formula	symmetry	case	lab value	method	remark	result
K2VCS	P-6m2	-	-	LDA	-	ΔEf 0.18 eV atom⁻¹
VCoSi	F-43m	-	-	MACE-MPA-0 (machine-learned potential)	-	Voigt–Reuss–Hill shear modulus 73.23 GPa; VRH-averaged elastic modulus E 195.0 GPa; single-crystal elastic constant C11 286.5 GPa; single-crystal elastic constant C12 146.4 GPa; single-crystal elastic constant C44 75.43 GPa; isotropic Poisson ratio (VRH) 0.332
cubic BaZrO₃	-	+3% biaxial strain in the (001) plane, other dimensions held	-	RPBE	-	electron effective mass 0.56 m_0
RuVSi₄	P4/mmm	-	-	PBE	-	density of states within about 0.2 eV of the Fermi energy 0.483 states/eV per atom
C11b TaNi₂	-	at 6 GPa	-	PBE	-	product of resistivity and electron mean free path in the ab plane 12.26 10⁻¹⁶ Ω m²; out-of-plane (c-axis) ρλ product 15.14 10⁻¹⁶ Ω m²
ScTiInC	P-6m2	-	-	PBEsol	-	density of states within about 0.2 eV of the Fermi energy 0.622 states/eV per atom
Ti₂NbN₃	Immm	-	-	PW91	-	density of states within about 0.2 eV of the Fermi energy 0.429 states/eV per atom
Y₂Sc₂AlN₅	Cm	-	-	revPBE	-	calculated direct band gap 0.925 eV
Cu₃Zn₂Al₅	Cm	-2.4% uniaxial strain along [001]	-	PBEsol	-	density of states within about 0.2 eV of the Fermi energy 0.237 states/eV per atom; strain energy per atom 1.922 meV atom⁻¹; uniaxial stress (+ tensile, − compressive) -2.099 GPa
LiBO₂	P3m1	-	LiBO2 (P21/c): formation enthalpy -2.6375 eV/atom	LDA	-	ΔEf -2.40 eV atom⁻¹
LuAlO₃	R32	-	-	r²SCAN	-	calculated direct band gap 4.962 eV
Y₃TaO₇	Cmme	-	-	WC	doubtful: it includes the strain energy of another functional's geometry	ΔEf -3.27 eV atom⁻¹